DFT results

At the GLLB-SC level, ordered Sn<sub>0.3</sub>Si<sub>0.7</sub> [Imm2] shows a harmonic average of the effective mass of holes over crystal directions of 0.178 m0.
According to DFT-PBE, CsRbSnCl<sub>6</sub> [F-43m] (remark: doubtful) has a harmonic average of the effective mass of holes over crystal directions of 2.037 m0.
At the DFT-PBE level, ordered SrHf<sub>0.5</sub>Ti<sub>0.5</sub>O<sub>3</sub> [P4/mmm] (remark: doubtful) shows a harmonic average of the effective mass of holes over crystal directions of 1.304 m0.
According to DFT (LDA), In2Ge2O7 [Fd-3m] (-1% biaxial strain in the (001) plane) (remark: doubtful) has a harmonic average of the effective mass of holes over crystal directions of 1.715 m0.